Calculations on Ti4CrMoFe2 (No. 123) with MS-B86bl (remark: doubtful: the cells may be in different spin or electronic states, so their differences needn't come from the stated change) yield a ΔEf of -0.14 eV per atom.
Calculations on Sn2Ge2SeTe3 (No. 6) with rev-vdW-DF2 yield a ΔEf of -0.21 eV per atom.
Calculations on Fe2Au6Ag (No. 12) with DFT-LDA (remark: doubtful: it includes the strain energy of another functional's geometry) yield a ΔEf of 0.15 eV per atom.
Calculations on Co6Ga2Al (No. 12) with MACE-MPA-0 (machine-learned potential) yield a ΔEf of -0.13 eV per atom.
With HSE, we obtain for Pb2ScBiO6 (R-3) a ΔEf of -1.62 eV per atom.
Calculations on Ge3N (No. 65) with rev-vdW-DF2 yield a ΔEf of 0.50 eV per atom.
Calculations on Ba6InAu (I4/mmm) with WC (remark: doubtful: it includes the strain energy of another functional's geometry) yield a ΔEf of -0.26 eV per atom.
In experiments on NbAl3 (I4/mmm), the formation enthalpy is -28.4 kcal/mol (298 K). With rSCAN, we obtain for niobium trialuminide (No. 25) (remark: doubtful: it includes the strain energy of another functional's geometry) a ΔEf of -0.27 eV per atom.
With GGA-PBEsol, we obtain for Zn6S2SeTe3 (P3m1) a ΔEf of -0.53 eV per atom.
Calculations on ZrTiTe6 (P-1) with SevenNet-0 (machine-learned potential) (remark: doubtful: it includes the strain energy of another functional's geometry) yield a ΔEf of -0.64 eV per atom.
Calculations on Ti3Co4Pt (No. 166) with PET-OMat-S (machine-learned potential) yield a ΔEf of -0.46 eV per atom.
With HSE, we obtain for Sn2Cd2S3Se (No. 25) a ΔEf of -0.37 eV per atom.
Calculations on Mg3Mn3Se2Te4 (No. 156) with HSE yield a ΔEf of -0.98 eV per atom.
With r²SCAN, we obtain for Ni6CuAgIn4 (No. 139) a ΔEf of 0.00 eV per atom.
Calculations on Sr4CaO5 (I4/m) with AM05 (remark: doubtful: it includes the strain energy of another functional's geometry) yield a ΔEf of -2.73 eV per atom.
With PET-OMat-S (machine-learned potential), we obtain for MnVSe3 (No. 11) (remark: doubtful: it includes the strain energy of another functional's geometry) a ΔEf of -0.59 eV per atom.
Calculations on Pb4SSeTe2 (C2) with r²SCAN yield a ΔEf of -0.56 eV per atom.
With rev-vdW-DF2, we obtain for WPbS2Se2 (No. 156) a ΔEf of -0.11 eV per atom.
With OFR2, we obtain for Ca3Re2O7 (No. 139) a ΔEf of -2.16 eV per atom.
Calculations on MgPt5Pd2 (No. 139) with SOGGA11 yield a ΔEf of -0.33 eV per atom.
With HSE, we obtain for Gd3ZrO (No. 115) a ΔEf of -1.01 eV per atom.
With HSE, we obtain for Ir3Au5 (No. 123) (remark: doubtful: it includes the strain energy of another functional's geometry) a ΔEf of 0.45 eV per atom.
Calculations on InCuAl2O4 (No. 187) with MACE-MPA-0 (machine-learned potential) yield a ΔEf of -2.21 eV per atom.
Calculations on MnMgGe (No. 107) with GGA-PBEsol yield a ΔEf of 0.02 eV per atom.
Calculations on LiOsCl6 (No. 148) with GGA-PBEsol yield a ΔEf of -0.80 eV per atom.
Calculations on Cr4AgCdSe8 (No. 216) with optPBE-vdW yield a ΔEf of -0.49 eV per atom.
Calculations on Pb3Y2MoO9 (No. 164) with r²SCAN yield a ΔEf of -2.34 eV per atom.
Calculations on Sc5Ag4Sn (No. 123) with HSE yield a ΔEf of -0.35 eV per atom.
With r²SCAN, we obtain for CdSc2Ni (No. 123) a ΔEf of -0.41 eV per atom.
With MS-PBEl, we obtain for NiCuAl (No. 74) (remark: doubtful: it includes the strain energy of another functional's geometry) a ΔEf of -0.25 eV per atom.
Calculations on LaCoGeN (No. 129) with HSE (remark: doubtful: it includes the strain energy of another functional's geometry) yield a ΔEf of -0.75 eV per atom.
Calculations on Fe5Al3 (Cmmm) with GGA-PBEsol yield a ΔEf of -0.28 eV per atom.